First-principles data

amorphous InGaZnO4, O atom (neighbours Ga at 1.98 Å (which has 4 O), In at 2.13 Å (5 O), Zn at 2.16 Å (5 O), In at 2.20 Å (5 O); 2.27 Å from the defect) at an O vacancy (charge +2; the missing O was bonded to 1 In, 2 Ga and 1 Zn; nearest metals Ga at 2.3 Å, In at 2.4 Å, Ga at 2.5 Å, Ga at 2.8 Å and Zn at 2.9 Å) by LAK with a full core hole on r²SCAN geometries (remark: such values missed their lab check; a learned potential made the glass) → change in oxygen K-edge X-ray absorption onset energy from that of the same atom without the defect 0.03 eV, centre-of-gravity shift of the O K-edge absorption spectrum with respect to the same atom in the defect-free cell 0.62 eV